DFT results

HSE06 ΔSCF on r2SCAN+rVV10 geometries run on clean monoclinic HfO2(-111) slab, surface O atom (bonded to 2 Hf, and to C of the adsorbate; 0.1 Å above the adsorbate-free surface's top heavy atom) beside intact adsorbed hexafluorobutadiene, 0.76 nm⁻² coverage (remark: its lab check passed, but had no case like this; at best metastable, as a reacted form is lower) finished: O 1s core ionization energy (relative to the vacuum level of the surface with no adsorbate, calibrated using one experimental peak) = 537.58 eV, oxygen 1s core-electron binding energy shift (ΔCEBE) from the same level in the substrate = 2.10 eV
PBEsol ΔSCF on r2SCAN+rVV10 geometries run on hydroxylated (0001) surface of wurtzite ZnO with 5.6 bridging OH groups per nm², surface O atom (bonded to H and Zn; accepting an H bond from O; 0.6 Å above the adsorbate-free surface's top heavy atom) beside reacted B2H6 (rearranged), 0.92 nm⁻² coverage (remark: its lab check passed, but had no case like this; the slab has an unscreened polarization field; the slab's own field lowers the top's lines by roughly 0.2 eV against the substrate's; other products may be lower) finished: O 1s core ionization energy (relative to the vacuum level of the surface with no adsorbate, calibrated using one experimental peak) = 534.45 eV, oxygen 1s core-electron binding energy shift (ΔCEBE) from the same level in the substrate = 0.92 eV
HSE06 ΔSCF on r2SCAN+rVV10 geometries run on OH-terminated amorphous Ta2O5 (4.7 OH nm⁻²), surface O atom (bonded to H and Ta, and to Ta of the adsorbate; 2.2 Å below the adsorbate-free surface's top heavy atom) beside the adsorbed product of the step O-H* + Ta(NtBu)(NEt2)3 → O-Ta(NtBu)(NEt2)2* + HNEt2, 0.79 nm⁻² coverage (remark: its lab check passed, but had no case like this; one small patch, and a learned potential made the glass; the surface is metastable, as it has a lower form; the product may have lower forms) finished: O 1s core ionization energy (relative to the vacuum level of the surface with no adsorbate, calibrated using one experimental peak) = 536.11 eV, oxygen 1s core-electron binding energy shift (ΔCEBE) from the same level in the substrate = 0.80 eV
HSE06 ΔSCF on r2SCAN+rVV10 geometries run on hydroxylated α-Al2O3(0001) (15.3 bridging OH/nm²), surface O atom (bonded to H and 2 Al, and to Al of the adsorbate; donating 2 H bonds to O; 0.2 Å above the adsorbate-free surface's top heavy atom) beside intact adsorbed Al(NMe2)3, 0.73 nm⁻² coverage (remark: its lab check passed, but had no case like this) finished: O 1s core ionization energy (relative to the vacuum level of the surface with no adsorbate, calibrated using one experimental peak) = 536.22 eV, oxygen 1s core-electron binding energy shift (ΔCEBE) from the same level in the substrate = 2.07 eV
r2SCAN ΔSCF on r2SCAN+rVV10 geometries run on OH-terminated α-cristobalite SiO2(101) bearing 4.9 single Si–OH groups per square nanometer, O atom (in C3H11AlNO3; bonded to O and Al; accepting an H bond from O) of the adsorbed product of the step O-AlH2(NMe3)* + O3 → O-AlH(NMe3)(OOOH)* (earlier: AlH3(NMe3) binds at O-H and loses H as H2), 0.61 nm⁻² coverage (remark: its lab check passed, but had no case like this; the product may have lower forms; less sure, as electrons probably drifted into a level that the hole pulls down) finished: O 1s core ionization energy (relative to the vacuum level of the surface with no adsorbate, calibrated using one experimental peak) = 538.93 eV, oxygen 1s core-electron binding energy shift (ΔCEBE) from the same level in the substrate = 0.96 eV, O 1s final-state shift vs. the substrate line = -0.36 eV
HSE06 ΔSCF on r2SCAN+rVV10 geometries run on hydroxylated monoclinic ZrO2(-111) surface (4.5 bridging OH/nm²), surface O atom (bonded to H and Zr, and to Sn of the adsorbate; accepting an H bond from O; 0.4 Å above the adsorbate-free surface's top heavy atom) beside intact adsorbed Sn(NMe2)4, 0.75 nm⁻² coverage (remark: its lab check passed, but had no case like this; a bond of the surface opens) finished: O 1s core ionization energy (relative to the vacuum level of the surface with no adsorbate, calibrated using one experimental peak) = 536.07 eV, oxygen 1s core-electron binding energy shift (ΔCEBE) from the same level in the substrate = 1.43 eV
PBEsol ΔSCF on r2SCAN+rVV10 geometries run on bare β-Ga2O3(010), surface O atom (bonded to 3 Ga, and to Al of the adsorbate; 0.1 Å above the adsorbate-free surface's top heavy atom) beside reacted AlMe2(OiPr) (split into C4H10AlO (on Ga and O) and CH3 (on Ga)), coverage 0.73 per nm² (remark: its lab check passed, but had no case like this; the surface is metastable, as it has a lower form; other products may be lower) finished: O 1s core ionization energy (relative to the vacuum level of the surface with no adsorbate, calibrated using one experimental peak) = 536.53 eV, oxygen 1s core-electron binding energy shift (ΔCEBE) from the same level in the substrate = 0.10 eV
HSE06 ΔSCF on r2SCAN+rVV10 geometries run on (2×1)-reconstructed Ge(100) surface with one Ge–OH and one Ge–H per dimer, all Ge–OH on the same side of the row, surface O atom (bonded to H and Ge, and to In of the adsorbate; 1.1 Å below the adsorbate-free surface's top heavy atom) beside reacted InMe3 (split into C2H6In (on O) and CH3 (on Ge)), 0.78 nm⁻² coverage (remark: its lab check passed, but had no case like this; other products may be lower) finished: O 1s core ionization energy (relative to the vacuum level of the surface with no adsorbate, calibrated using one experimental peak) = 535.57 eV